Simulation summary

HSE06 predicts that pyroxene-type BiGaO3 has a theoretical lowest direct bandgap of 3.17 eV.